Simulation summary

the MnTiO3(01-12) [R-3]/Ge2ON2(110) [Cmc2_1] interface was studied in r2SCAN+rVV10 with HSE06 band edges, where its hole barrier from MnTiO3 into Ge2ON2 equals 1.34 eV and its electron barrier from Ge2ON2 into MnTiO3 equals 0.236 eV.
Within r2SCAN+rVV10, AlF3(10-11) [R-3c] grown on LaAsTe(100) [Pnma] is found to have a work of separation of 0.329 J/m², a shortest interatomic distance across the interface of 2.64 angstrom and a dipole-induced potential shift at the interface of 1.59 eV.
R-3m KSmS2(10-14) on P21/m HfS3(001) was studied in r2SCAN+rVV10, where its work of separation equals 0.302 J/m², its shortest interatomic distance across the interface equals 3.29 angstrom and its dipole-induced potential shift at the interface equals -0.0763 eV.
Within r2SCAN+rVV10, AlInN2(100) [Pmc2_1] [wurtzite (11-20)] grown on GaN(11-20) [P6_3mc], lattice match 2 is found to have a work of separation of 4.75 J/m², a shortest interatomic distance across the interface of 1.89 angstrom and a dipole-induced potential shift at the interface of 0.128 eV.
Sr2ZnN2(001) [I4/mmm] grown on YOF(0001) [R-3m] was studied in r2SCAN+rVV10, where its work of separation equals 0.399 J/m², its shortest interatomic distance across the interface equals 2.60 angstrom and its dipole-induced potential shift at the interface equals -0.218 eV.
Zr(0001) [P6_3/mmc] grown on LaYO3(100) [Pnma] was studied in r2SCAN+rVV10, where its shortest interatomic distance across the interface equals 2.06 angstrom and its dipole-induced potential shift at the interface equals 2.59 eV.
Within r2SCAN+rVV10 with HSE06 band edges, Pnma Ca2Si(001) on Fm-3m KF(100) is found to have a hole barrier from Ca2Si into KF of 7.64 eV and an electron barrier from KF into Ca2Si of -0.0791 eV.
LaY2Au3 [Cmmm] was studied in r²SCAN, where its magnetic moment equals 0.00 μ_B/atom.